First-principles data

Task: estimate the SevenNet-0 (machine-learned potential) result for In4AlBi5 (I-4).
Answer: compression modulus 32 GPa

Q: What does DFT (PBEsol) give for Al6P3As2Sb (Pmm2)?
A: The compression modulus is 75 GPa.

Q: What does PET-MAD-S 1.6 (machine-learned potential) give for HgRh2O4 (Fd-3m)?
A: The compression modulus is 167 GPa.

Task: estimate the AM05 result for trigonal MoSrF₆ (P312).
Answer: compression modulus 30 GPa

Task: estimate the DFT (PBEsol) result for rhombohedral In₂Ga₂P₃Bi (R3m).
Answer: compression modulus 61 GPa

Q: What does DFT (PBEsol) give for tetragonal SnCuPdAg (I4̄m2)?
A: The compression modulus is 137 GPa.

Q: What does MACE-MPA-0 (machine-learned potential) give for monoclinic TaV₂C₂ (C2/c)?
A: The compression modulus is 262 GPa.

Q: What does SevenNet-0+D3(BJ) (machine-learned potential) give for Cu2ScInW4O16 (C2)?
A: The compression modulus is 126 GPa.

Q: What does DFT (PBEsol) give for monoclinic ordered Sn₀.₂₅Ge₀.₇₅Se₂ (C2)?
A: The compression modulus is 17 GPa.

Q: What does PET-OMAD-S (machine-learned potential) give for Cs3AuSeS (R3c)?
A: The compression modulus is 16 GPa.

Q: What does HSE12s give for cubic SnPt₇ (Fm3̄m)?
A: The compression modulus is 249 GPa.

Task: estimate the DFT (PBEsol) result for Zn2Ge2PAs3 (C2).
Answer: compression modulus 72 GPa

Q: What does DFT (PBEsol) give for cubic AlCuCo₂ (Fm3̄m)?
A: The compression modulus is 199 GPa.

Task: estimate the HSE06 hybrid DFT result for tetragonal Co₄CuFeSc₂C₂ (I4/mmm).
Answer: compression modulus 222 GPa

Task: estimate the Stillinger-Weber (force field) result for trigonal Cd₃HgS₂Te₂ (P3m1).
Answer: compression modulus 48 GPa

Q: What does DFT (PBEsol) give for rhombohedral Cd₆HgSeTe₆ (R3m)?
A: The compression modulus is 42 GPa.

Q: What does HSE06 hybrid DFT give for hexagonal CaBaOS (P6₃mc)?
A: The compression modulus is 50 GPa.

Task: estimate the HSE06+D3(BJ) result for monoclinic GaAgP₂S₆ (C2).
Answer: compression modulus 39 GPa

Task: estimate the DFT (PBEsol) result for monoclinic Ga₂AlMoSc₂ (C2/m).
Answer: compression modulus 115 GPa

Q: What does DFT-LDA give for rhombohedral TlCsO₂ (R3̄m)?
A: The compression modulus is 90 GPa.

Q: What does DFT (PBEsol) give for RhCuAs (F-43m)?
A: The compression modulus is 164 GPa.

Q: What does DFT (PBEsol) give for rhombohedral Au₃VY₂ (R3̄m)?
A: The compression modulus is 108 GPa.

Task: estimate the DFT (PBEsol) result for tetragonal InHg₂AgTe₄ (I4̄2m).
Answer: compression modulus 43 GPa

Task: estimate the rVV10 result for TiMoS4 (R3m).
Answer: compression modulus 52 GPa